Simulation summary

Compound	Case	Method	Remark	Result
amorphous 1:3:6 indium-gallium-zinc oxide	Ga atom (neighbours O at 1.85, 1.87, 1.99 and 2.30 Å; nearest metal Ga at 2.61 Å; 4.3 Å from the defect) at an O vacancy holding one H (charge 0; as H on metal; the missing O was bonded to 1 Ga and 3 Zn; nearest metals Zn at 1.5 Å, Ga at 2.1 Å, Zn at 2.6 Å, Zn at 3.1 Å and Ga at 3.2 Å)	HSE06 on r2SCAN geometries	a learned potential made the glass; this form is never the stable one in HSE06	site-projected s spin magnetisation (PAW sphere) 0.070 electrons; p-orbital spin population in the atom's PAW sphere 0.077 electrons; l = 2 spin population in the atom's PAW augmentation sphere 0.013 electrons
amorphous In-Ga-Zn oxide (In:Ga:Zn = 1:1:2)	In atom (neighbours O at 2.03, 2.09, 2.13 and 2.19 Å; nearest metal In at 3.05 Å; 2.3 Å from the defect) at an O vacancy (charge +1; the missing O was bonded to 2 In and 2 Zn; nearest metals Zn at 2.0 Å, In at 2.1 Å, In at 2.3 Å, Zn at 2.4 Å and In at 3.2 Å)	HSE06 on r2SCAN geometries	a learned potential made the glass; this form is never the stable one in HSE06	site-projected s spin magnetisation (PAW sphere) 0.017 electrons; p-orbital spin population in the atom's PAW sphere 0.008 electrons; l = 2 spin population in the atom's PAW augmentation sphere 0.004 electrons
amorphous 3:2:1 indium-gallium-zinc oxide	In atom (neighbours O at 2.08, 2.15, 2.15, 2.27 and 2.55 Å; nearest metal Zn at 3.13 Å; 2.15 Å from the defect) with the most spin in its sphere at an O vacancy (charge +1; the missing O was bonded to 2 In and 2 Ga; nearest metals In at 2.1 Å, Ga at 2.3 Å, In at 2.3 Å, Ga at 2.4 Å and In at 3.0 Å)	HSE06 on r2SCAN geometries	a learned potential made the glass; it may ionize in a larger cell; this form is never the stable one in HSE06	site-projected s spin magnetisation (PAW sphere) 0.134 electrons; p-orbital spin population in the atom's PAW sphere 0.055 electrons; l = 2 spin population in the atom's PAW augmentation sphere 0.005 electrons
amorphous gallium-zinc oxide (2:1 Ga:Zn)	O atom (neighbours Ga at 1.82 Å (which has 4 O), Ga at 1.86 Å (3 O), Zn at 2.00 Å (4 O); 2.72 Å from the defect) at an O vacancy (charge +1; the missing O was bonded to 2 Ga and 1 Zn; nearest metals Ga at 1.9 Å, Zn at 2.3 Å, Ga at 2.4 Å, Ga at 2.9 Å and Ga at 3.3 Å)	LAK on r2SCAN geometries	a learned potential made the glass; this form is never the stable one in HSE06	site-projected s spin magnetisation (PAW sphere) 0.008 electrons; p-orbital spin population in the atom's PAW sphere 0.068 electrons
amorphous 4:2:3 indium-gallium-zinc oxide	Ga atom (neighbours O at 1.80, 1.83 and 1.93 Å; nearest metal Zn at 2.78 Å; 1.67 Å from the defect) with the most spin in its sphere at an O vacancy (charge +1; the missing O was bonded to 1 In, 1 Ga and 2 Zn; nearest metals Ga at 1.7 Å, Zn at 2.1 Å, Zn at 2.2 Å, In at 2.4 Å and Zn at 3.5 Å)	LAK on r2SCAN geometries	a learned potential made the glass; this form is never the stable one in HSE06	site-projected s spin magnetisation (PAW sphere) 0.094 electrons; p-orbital spin population in the atom's PAW sphere 0.105 electrons; l = 2 spin population in the atom's PAW augmentation sphere 0.007 electrons
amorphous InGaZnO4 (cooled at 270 K/ps)	In atom (neighbours O at 2.10, 2.11, 2.13 and 2.14 Å; nearest metal In at 3.12 Å; 2.18 Å from the defect) with the most spin in its sphere at an O vacancy (charge +1; the missing O was bonded to 2 In, 1 Ga and 1 Zn; nearest metals Ga at 1.9 Å, Zn at 2.0 Å, In at 2.2 Å, In at 2.3 Å and In at 3.7 Å)	DFT (r2SCAN)	a learned potential made the glass; it may ionize in a larger cell; this form is never the stable one in HSE06	site-projected s spin magnetisation (PAW sphere) 0.048 electrons; p-orbital spin population in the atom's PAW sphere 0.020 electrons; l = 2 spin population in the atom's PAW augmentation sphere 0.004 electrons
amorphous indium-gallium oxide (1:5 In:Ga)	O atom (neighbours Ga at 1.82 Å (which has 3 O), In at 2.11 Å (5 O), Ga at 2.21 Å (5 O); 2.68 Å from the defect) at an O vacancy (charge +1; the missing O was bonded to 4 Ga; nearest metals Ga at 1.9 Å, Ga at 2.1 Å, Ga at 2.4 Å, Ga at 2.4 Å and Ga at 3.2 Å)	LAK on r2SCAN geometries	a learned potential made the glass; this form is never the stable one in HSE06	site-projected s spin magnetisation (PAW sphere) 0.007 electrons; p-orbital spin population in the atom's PAW sphere 0.073 electrons
amorphous 1:2:1 indium-gallium-zinc oxide	O atom (neighbours Ga at 1.83 Å (which has 4 O), Ga at 1.87 Å (4 O), Zn at 1.97 Å (4 O); 2.59 Å from the defect) at interstitial H (charge 0; as H on metal; nearest metals Zn at 1.9 Å, Ga at 2.7 Å, Ga at 3.0 Å, Ga at 3.2 Å and Zn at 3.4 Å)	DFT (r2SCAN)	a learned potential made the glass; the structure isn't a minimum in HSE06; this form is never the stable one in HSE06	site-projected s spin magnetisation (PAW sphere) 0.004 electrons; p-orbital spin population in the atom's PAW sphere 0.031 electrons